* Fe7Al12 [P-1, No. 2], (1-11) surface plane: r2SCAN vacuum work function 4.30 eV
* Ag(C5H5N)(SCN) [P212121], (102) surface, atoms: as cut: r²SCAN+rVV10 VBM depth below vacuum (semi-local functional) 4.90 eV, CBM depth below vacuum (semi-local functional) 2.33 eV
* NiGa2Te4 [P-3m1, No. 164]: HSE06 computed minimum direct band gap 0.94 eV
* MgCd2Se2S [Cmc21, No. 36], interstitial nitrogen: r²SCAN+rVV10 binding energy for single-N insertion -2.89 eV, partial atomic volume of a single added N atom 10.2 Å^3, net spin moment change of the simulation cell after inserting one nitrogen atom 1 μ_B